{"formula": "SrAl2Si2", "sg": "P-3m1", "case": "Pb-on-Al substitution (Pb(Al)), 1 in every 12 substituted", "xc": "PBEsol", "substitutional energy [eV]": 1.22}
{"formula": "Hf2NbN3", "sg": "Immm", "xc": "PBEsol", "V/N [Å3/atom]": 11.1}
{"formula": "2H-silicon carbide", "sg": "P63mc", "case": "neutral C vacancy defect (Vac(C)), C-rich limit, 36-atom supercell", "xc": "revPBE", "remark": "doubtful: it includes the strain energy of another functional's geometry", "energy of formation [eV]": 4.62}
{"formula": "rutile vanadium dioxide", "case": "(001) face, 5.6 Å thick film", "xc": "PBEsol", "workfunction [eV]": 4.81, "observed": "VO2 (P21/c): work function 4.81 eV"}